Simulation summary

- Pca2₁ Hf$_{0.5}$Zr$_{0.5}$O$_{2}$ with 3.12% Mn on cation sites, compensated by vacancies on 1.56% of O sites, σ = 0, Zr$_{16}$Hf$_{15}$MnO$_{63}$ SQS (one configuration), monodomain, direction 1 = longest axis, direction 3 = +P defined from the fluorite structure: DFT (LDA) (remark: not checked against measurements) stiffness coefficient C11 395 GPa, stiffness coefficient C22 389 GPa, stiffness coefficient C33 383 GPa, stiffness coefficient C23 134 GPa, stiffness coefficient C13 130 GPa, stiffness coefficient C12 162 GPa
- In- and Nb-codoped o-HfO$_{2}$ (Pca2₁), In at 3.12% and Nb at 3.12% of the cation sublattice, σ = 0, Hf$_{30}$InNbO$_{64}$ SQS (one configuration), monodomain, direction 1 = longest axis, direction 3 = +P defined from the fluorite structure: DFT (r2SCAN) (remark: not checked against measurements) stiffness coefficient C11 371 GPa, stiffness coefficient C22 411 GPa, stiffness coefficient C33 404 GPa, stiffness coefficient C23 132 GPa, stiffness coefficient C13 106 GPa, stiffness coefficient C12 141 GPa
- yttrium-doped wurtzite GaN (33.3% of cation sites), (0001) film, biaxial strain ε = +1%, one Ga$_{32}$Y$_{16}$N$_{48}$ quasirandom cell, no domain walls: r2SCAN+rVV10 (remark: not checked against measurements) stiffness coefficient C11 229 GPa, stiffness coefficient C12 124 GPa, stiffness coefficient C13 113 GPa, stiffness coefficient C33 208 GPa, stiffness coefficient C44 68 GPa
- Pca2₁ Hf$_{0.5}$Zr$_{0.5}$O$_{2}$ with 18.8% Ga on cation sites, compensated by vacancies on 4.69% of O sites, σ = 0, Hf$_{13}$Zr$_{13}$Ga$_{6}$O$_{61}$ SQS (one configuration), monodomain, direction 1 = longest axis, direction 3 = +P defined from the fluorite structure: hybrid DFT (HSE06) (remark: not checked against measurements) stiffness coefficient C11 255 GPa, stiffness coefficient C22 342 GPa, stiffness coefficient C33 321 GPa, stiffness coefficient C23 110 GPa, stiffness coefficient C13 67 GPa, stiffness coefficient C12 109 GPa
- wurtzite Al0.67Sc0.33N with Zn on 4.17% of the cation sites and O on 4.17% of the anion sites, stress-free, one quasi-random Al30Sc16Zn2N46O2 cell, single domain: DFT (PBEsol) (remark: not checked against measurements) stiffness coefficient C11 290 GPa, stiffness coefficient C12 152 GPa, stiffness coefficient C13 130 GPa, stiffness coefficient C33 168 GPa, stiffness coefficient C44 96 GPa
- wurtzite AlN with Gd on 33.3% of the cation sites, stress-free, one quasi-random Al32Gd16N48 cell, single domain: DFT (PBEsol) (remark: not checked against measurements) stiffness coefficient C11 234 GPa, stiffness coefficient C12 124 GPa, stiffness coefficient C13 117 GPa, stiffness coefficient C33 220 GPa, stiffness coefficient C44 65 GPa
- wurtzite-structure AlN containing 8.33 at.% magnesium and 8.33 at.% hafnium relative to total cations, (0001) film, biaxial strain ε = -1%, one Al$_{40}$Mg$_{4}$Hf$_{4}$N$_{48}$ quasirandom cell, no domain walls: DFT (r2SCAN) (remark: not checked against measurements) stiffness coefficient C11 372 GPa, stiffness coefficient C12 151 GPa, stiffness coefficient C13 116 GPa, stiffness coefficient C33 332 GPa, stiffness coefficient C44 105 GPa
- Pca2₁ Hf$_{0.5}$Zr$_{0.5}$O$_{2}$ with 12.5% Sc on cation sites, compensated by vacancies on 3.12% of O sites, (111) thin film under 0% epitaxial strain, equal biaxial, one Hf$_{14}$Zr$_{14}$Sc$_{4}$O$_{62}$ SQS supercell, single-domain, Cartesian 1 along the longest lattice vector of the polar cell, 3 along +P with fluorite as the zero of polarization: DFT (LDA) (remark: not checked against measurements; the polar phase is strongly distorted) stiffness coefficient C11 353 GPa, stiffness coefficient C22 417 GPa, stiffness coefficient C33 420 GPa, stiffness coefficient C23 143 GPa, stiffness coefficient C13 115 GPa, stiffness coefficient C12 147 GPa
- wurtzite GaN with Sr on 4.17% of the cation sites and Zr on 4.17% of the cation sites, stress-free, one quasi-random Ga44Sr2Zr2N48 cell, single domain: hybrid DFT (HSE06) (remark: not checked against measurements) stiffness coefficient C11 324 GPa, stiffness coefficient C12 131 GPa, stiffness coefficient C13 104 GPa, stiffness coefficient C33 336 GPa, stiffness coefficient C44 88 GPa
- polar orthorhombic (Pca21) ZrO2 with Gd on 6.25% of the cation sites and compensating vacancies on 1.56% of the O sites, (001) film at +3% biaxial strain, one quasi-random Zr30Gd2O63 cell, single domain, axis 1 the long one and 3 along the polarization as counted from fluorite: r2SCAN+rVV10 (remark: not checked against measurements) stiffness coefficient C11 176 GPa, stiffness coefficient C22 322 GPa, stiffness coefficient C33 327 GPa, stiffness coefficient C23 101 GPa, stiffness coefficient C13 59 GPa, stiffness coefficient C12 35 GPa
- polar orthorhombic (Pca21) HfO$_{2}$ with Ce on 6.25% of the cation sites, (111) thin film under 0% epitaxial strain, equal biaxial, one Hf$_{30}$Ce$_{2}$O$_{64}$ SQS supercell, single-domain, Cartesian 1 along the longest lattice vector of the polar cell, 3 along +P with fluorite as the zero of polarization: DFT (LDA) (remark: not checked against measurements) stiffness coefficient C11 413 GPa, stiffness coefficient C22 410 GPa, stiffness coefficient C33 395 GPa, stiffness coefficient C23 143 GPa, stiffness coefficient C13 136 GPa, stiffness coefficient C12 170 GPa
- Pca2₁ ZrO$_{2}$ with 12.5% Y on cation sites, compensated by vacancies on 3.12% of O sites, (001) thin film under +2% epitaxial strain, equal biaxial, one Zr$_{28}$Y$_{4}$O$_{62}$ SQS supercell, single-domain, Cartesian 1 along the longest lattice vector of the polar cell, 3 along +P with fluorite as the zero of polarization: DFT (LDA) (remark: not checked against measurements; a more distorted form of the stress-free polar phase is lower) stiffness coefficient C11 306 GPa, stiffness coefficient C22 344 GPa, stiffness coefficient C33 339 GPa, stiffness coefficient C23 120 GPa, stiffness coefficient C13 110 GPa, stiffness coefficient C12 110 GPa
- scandium-doped wurtzite AlN (16.7% of cation sites), (0001) film, biaxial strain ε = -2%, one Al$_{40}$Sc$_{8}$N$_{48}$ quasirandom cell, no domain walls: r2SCAN+rVV10 (remark: not checked against measurements) stiffness coefficient C11 380 GPa, stiffness coefficient C12 169 GPa, stiffness coefficient C13 130 GPa, stiffness coefficient C33 342 GPa, stiffness coefficient C44 98 GPa
- lutetium-doped wurtzite Ga$_{0.75}$Sc$_{0.25}$N (16.7% of cation sites), cell and ions relaxed to zero stress, one Ga$_{28}$Sc$_{12}$Lu$_{8}$N$_{48}$ SQS cell, single ferroelectric domain: DFT (LDA) (remark: not checked against measurements) stiffness coefficient C11 262 GPa, stiffness coefficient C12 147 GPa, stiffness coefficient C13 130 GPa, stiffness coefficient C33 182 GPa, stiffness coefficient C44 74 GPa
- wurtzite-structure AlN containing 12.5 at.% zinc and 4.17 at.% molybdenum relative to total cations, cell and ions relaxed to zero stress, one Al$_{40}$Zn$_{6}$Mo$_{2}$N$_{48}$ SQS cell, single ferroelectric domain: hybrid DFT (HSE06) (remark: not checked against measurements) stiffness coefficient C11 361 GPa, stiffness coefficient C12 136 GPa, stiffness coefficient C13 108 GPa, stiffness coefficient C33 320 GPa, stiffness coefficient C44 105 GPa
- wurtzite-structure GaN containing 4.17 at.% zinc and 4.17 at.% tin relative to total cations, cell and ions relaxed to zero stress, one Ga$_{44}$Zn$_{2}$Sn$_{2}$N$_{48}$ SQS cell, single ferroelectric domain: DFT (r2SCAN) (remark: not checked against measurements) stiffness coefficient C11 349 GPa, stiffness coefficient C12 130 GPa, stiffness coefficient C13 95 GPa, stiffness coefficient C33 384 GPa, stiffness coefficient C44 93 GPa
- polar orthorhombic (Pca21) ZrO$_{2}$, biaxially strained (+1%) (011) film, monodomain state, direction 1 the long axis and direction 3 the polar axis, with P measured from fluorite: DFT (r2SCAN) (remark: not checked against measurements) stiffness coefficient C11 306 GPa, stiffness coefficient C22 371 GPa, stiffness coefficient C33 370 GPa, stiffness coefficient C23 118 GPa, stiffness coefficient C13 83 GPa, stiffness coefficient C12 112 GPa
- polar orthorhombic (Pca21) ZrO2 with Ce on 6.25% of the cation sites, with the dopants filling adjacent cation planes in turn, normal to the polar phase's b axis, stress-free, Zr30Ce2O64 cell, single domain, axis 1 the long one and 3 along the polarization as counted from fluorite: hybrid DFT (HSE06) (remark: not checked against measurements) stiffness coefficient C11 339 GPa, stiffness coefficient C22 397 GPa, stiffness coefficient C33 390 GPa, stiffness coefficient C23 131 GPa, stiffness coefficient C13 100 GPa, stiffness coefficient C12 133 GPa
- Pca2₁ Hf$_{0.5}$Zr$_{0.5}$O$_{2}$ with 6.25% Lu on cation sites, compensated by vacancies on 1.56% of O sites, (001) thin film under +2% epitaxial strain, equal biaxial, one Hf$_{15}$Zr$_{15}$Lu$_{2}$O$_{63}$ SQS supercell, single-domain, Cartesian 1 along the longest lattice vector of the polar cell, 3 along +P with fluorite as the zero of polarization: DFT (PBEsol) (remark: not checked against measurements) stiffness coefficient C11 259 GPa, stiffness coefficient C22 347 GPa, stiffness coefficient C33 337 GPa, stiffness coefficient C23 108 GPa, stiffness coefficient C13 80 GPa, stiffness coefficient C12 84 GPa
- Pca2₁ HfO$_{2}$ with 9.38% Ba on cation sites, compensated by vacancies on 4.69% of O sites, σ = 0, Hf$_{29}$Ba$_{3}$O$_{61}$ SQS (one configuration), monodomain, direction 1 = longest axis, direction 3 = +P defined from the fluorite structure: DFT (r2SCAN) (remark: not checked against measurements; a more distorted form of the stress-free polar phase is lower) stiffness coefficient C11 292 GPa, stiffness coefficient C22 305 GPa, stiffness coefficient C33 302 GPa, stiffness coefficient C23 96 GPa, stiffness coefficient C13 83 GPa, stiffness coefficient C12 106 GPa
- boron-doped wurtzite GaN (16.7% of cation sites), cell and ions relaxed to zero stress, one Ga$_{40}$B$_{8}$N$_{48}$ SQS cell, single ferroelectric domain: DFT (PBEsol) (remark: not checked against measurements) stiffness coefficient C11 387 GPa, stiffness coefficient C12 136 GPa, stiffness coefficient C13 97 GPa, stiffness coefficient C33 354 GPa, stiffness coefficient C44 103 GPa
- Pca2₁ HfO$_{2}$ with 3.12% Mg on cation sites, compensated by vacancies on 1.56% of O sites, (001) thin film under -1% epitaxial strain, equal biaxial, one Hf$_{31}$MgO$_{63}$ SQS supercell, single-domain, Cartesian 1 along the longest lattice vector of the polar cell, 3 along +P with fluorite as the zero of polarization: r2SCAN+rVV10 (remark: not checked against measurements) stiffness coefficient C11 431 GPa, stiffness coefficient C22 411 GPa, stiffness coefficient C33 421 GPa, stiffness coefficient C23 143 GPa, stiffness coefficient C13 132 GPa, stiffness coefficient C12 178 GPa
- Pca2₁ Hf$_{0.5}$Zr$_{0.5}$O$_{2}$ with 6.25% Y on cation sites, compensated by vacancies on 1.56% of O sites, (001) thin film under +1% epitaxial strain, equal biaxial, one Hf$_{15}$Zr$_{15}$Y$_{2}$O$_{63}$ SQS supercell, single-domain, Cartesian 1 along the longest lattice vector of the polar cell, 3 along +P with fluorite as the zero of polarization: DFT (r2SCAN) (remark: not checked against measurements) stiffness coefficient C11 298 GPa, stiffness coefficient C22 372 GPa, stiffness coefficient C33 366 GPa, stiffness coefficient C23 117 GPa, stiffness coefficient C13 89 GPa, stiffness coefficient C12 107 GPa
- yttrium-doped wurtzite Al$_{0.67}$Sc$_{0.33}$N (8.33% of cation sites), (0001) film, biaxial strain ε = +2%, one Al$_{28}$Sc$_{16}$Y$_{4}$N$_{48}$ quasirandom cell, no domain walls: DFT (r2SCAN) (remark: not checked against measurements) stiffness coefficient C11 264 GPa, stiffness coefficient C12 135 GPa, stiffness coefficient C13 127 GPa, stiffness coefficient C33 158 GPa, stiffness coefficient C44 110 GPa
- polar orthorhombic (Pca21) Hf0.5Zr0.5O2 with Y on 12.5% of the cation sites, Ge on 6.25% of the cation sites and compensating vacancies on 3.12% of the O sites, stress-free, one quasi-random Hf13Zr13Y4Ge2O62 cell, single domain, axis 1 the long one and 3 along the polarization as counted from fluorite: DFT (LDA) (remark: not checked against measurements) stiffness coefficient C11 335 GPa, stiffness coefficient C22 377 GPa, stiffness coefficient C33 342 GPa, stiffness coefficient C23 123 GPa, stiffness coefficient C13 104 GPa, stiffness coefficient C12 137 GPa
- polar orthorhombic (Pca21) Hf$_{0.5}$Zr$_{0.5}$O$_{2}$ with Ce on 3.12% of the cation sites, σ = 0, Zr$_{16}$Hf$_{15}$CeO$_{64}$ SQS (one configuration), monodomain, direction 1 = longest axis, direction 3 = +P defined from the fluorite structure: DFT (PBEsol) (remark: not checked against measurements) stiffness coefficient C11 372 GPa, stiffness coefficient C22 384 GPa, stiffness coefficient C33 372 GPa, stiffness coefficient C23 129 GPa, stiffness coefficient C13 116 GPa, stiffness coefficient C12 149 GPa
- wurtzite-structure AlN containing 16.7 at.% calcium and 16.7 at.% hafnium relative to total cations, (0001) film, biaxial strain ε = +3%, one Al$_{32}$Ca$_{8}$Hf$_{8}$N$_{48}$ quasirandom cell, no domain walls: r2SCAN+rVV10 (remark: not checked against measurements) stiffness coefficient C11 246 GPa, stiffness coefficient C12 111 GPa, stiffness coefficient C13 108 GPa, stiffness coefficient C33 171 GPa, stiffness coefficient C44 99 GPa
- polar orthorhombic (Pca21) HfO2 with Gd on 12.5% of the cation sites and Nb on 12.5% of the cation sites, stress-free, one quasi-random Hf24Gd4Nb4O64 cell, single domain, axis 1 the long one and 3 along the polarization as counted from fluorite: hybrid DFT (HSE06) (remark: not checked against measurements) stiffness coefficient C11 255 GPa, stiffness coefficient C22 372 GPa, stiffness coefficient C33 364 GPa, stiffness coefficient C23 113 GPa, stiffness coefficient C13 63 GPa, stiffness coefficient C12 92 GPa
- wurtzite-structure AlN containing 8.33 at.% zinc and 8.33 at.% tin relative to total cations, cell and ions relaxed to zero stress, one Al$_{40}$Zn$_{4}$Sn$_{4}$N$_{48}$ SQS cell, single ferroelectric domain: r2SCAN+rVV10 (remark: not checked against measurements) stiffness coefficient C11 373 GPa, stiffness coefficient C12 136 GPa, stiffness coefficient C13 107 GPa, stiffness coefficient C33 354 GPa, stiffness coefficient C44 107 GPa
- polar orthorhombic (Pca21) Hf$_{0.5}$Zr$_{0.5}$O$_{2}$ with Ce on 12.5% of the cation sites, (111) thin film under 0% epitaxial strain, equal biaxial, one Hf$_{14}$Zr$_{14}$Ce$_{4}$O$_{64}$ SQS supercell, single-domain, Cartesian 1 along the longest lattice vector of the polar cell, 3 along +P with fluorite as the zero of polarization: DFT (PBEsol) (remark: not checked against measurements) stiffness coefficient C11 349 GPa, stiffness coefficient C22 375 GPa, stiffness coefficient C33 369 GPa, stiffness coefficient C23 135 GPa, stiffness coefficient C13 120 GPa, stiffness coefficient C12 144 GPa
- Pca2₁ HfO$_{2}$ with 6.25% La on cation sites, compensated by vacancies on 1.56% of O sites, (111) thin film under 0% epitaxial strain, equal biaxial, one Hf$_{30}$La$_{2}$O$_{63}$ SQS supercell, single-domain, Cartesian 1 along the longest lattice vector of the polar cell, 3 along +P with fluorite as the zero of polarization: DFT (LDA) (remark: not checked against measurements) stiffness coefficient C11 389 GPa, stiffness coefficient C22 380 GPa, stiffness coefficient C33 377 GPa, stiffness coefficient C23 134 GPa, stiffness coefficient C13 128 GPa, stiffness coefficient C12 157 GPa
- wurtzite-structure AlN containing 8.33 at.% calcium and 8.33 at.% hafnium relative to total cations, (0001) film, biaxial strain ε = +3%, one Al$_{40}$Ca$_{4}$Hf$_{4}$N$_{48}$ quasirandom cell, no domain walls: DFT (LDA) (remark: not checked against measurements) stiffness coefficient C11 290 GPa, stiffness coefficient C12 116 GPa, stiffness coefficient C13 118 GPa, stiffness coefficient C33 198 GPa, stiffness coefficient C44 112 GPa